Calculated properties

Compound & Symmetry & System & Functional & Remark & Result \\
\hline
Mg$_5$Zn$_4$(100) surface & I4/mmm & 13.1 Å thin film & DFT-r2SCAN & - & density of states within about 0.2 eV of the Fermi energy 0.384 states/eV per atom \\
NbPd & - & (101) film, about 9 Å thick ({111} on the underlying cubic axes), with Ta for the outermost Nb & DFT-PBEsol & - & density of states within about 0.2 eV of the Fermi energy 0.938 states/eV per atom \\
TaFeGe(010) surface & Pnma & 3.8 Å thin film & TM & - & density of states within about 0.2 eV of the Fermi energy 0.759 states/eV per atom; spin polarization around the Fermi energy 8.39 %; highest spin moment of any atom 1.621 Bohr magnetons \\
SrRuSb$_2$ & P4/nmm & - & DFT-PBEsol & doubtful & density of states within about 0.2 eV of the Fermi energy 0.416 states/eV per atom \\
Ca$_3$Mg$_4$La(110) surface & P4/mmm & 13.8 Å thin film & DFT-HSE06 & doubtful & density of states within about 0.2 eV of the Fermi energy 0.826 states/eV per atom \\
ordered MgZr$_{0.5}$Ti$_{0.5}$ & P4mm & - & SCAN+rVV10 & - & density of states within about 0.2 eV of the Fermi energy 0.602 states/eV per atom; mean carrier speed at the Fermi energy 3.351 10⁵ m/s \\
SrZn2Sn2 & P21/m & (010) surface, 6.8 Å film & DFT-PBEsol & doubtful & density of states within about 0.2 eV of the Fermi energy 0.485 states/eV per atom \\
Y$_3$RhPd$_2$InSn$_2$(010) surface & Amm2 & 6.6 Å thin film & SOGGA & doubtful & density of states within about 0.2 eV of the Fermi energy 0.579 states/eV per atom \\